First-principles data

[hybrid DFT (HSE06)] AlIrLiTa [F-43m], (110) face, film thickness 19.4 Å (remark: doubtful: it includes the strain energy of another functional's geometry): surface energy = 2.64 J/m^2